{"compound": "orthorhombic TiSi2 (titanium disilicide)", "space_group": "Fddd", "system": "In in solid solution, rich limits set by the pure elements or spontaneous vacancies, ignoring other compounds", "method": "r²SCAN", "remark": "this method missed its lab check", "equilibrium activation energy of diffusion by Si vacancies, from its most stable site (Ti-rich) [eV]": 2.11, "equilibrium activation energy of diffusion by Si vacancies, from its most stable site (Si-rich) [eV]": 2.91}